Compound; Space group; Case; Theory; Energy of formation [eV/atom]
Se4V5; I4/m; non-spin-polarized; DFT-r2SCAN; -0.73
RbB2O3F; P-3; -; DFT-r2SCAN; -2.69
Cs2PbSnTe4; I-42m; -; r2SCAN+rVV10; -0.77
Cl9Li7O2V2; Immm; -; r2SCAN+U+rVV10; -2.06
Sc2PtHgSn2; R3m; -; DFT-HSE06; -0.85
LiO4Os; C2/m; -; r2SCAN+rVV10; -1.34
NaLiSb2O6; P-31m; -; DFT-HSE06; -1.64
Ba2Cl2CuO2; I4/mmm; -; r2SCAN+rVV10; -2.42
HLaNbSi; P4/nmm; -; DFT-r2SCAN; -0.71
Na2La2SnSe5; C2/m; -; r2SCAN+rVV10; -1.69
O4TlVZn; R3; -; DFT-r2SCAN; -1.99
As2GeMg5; R-3m; -; r2SCAN+rVV10; -0.59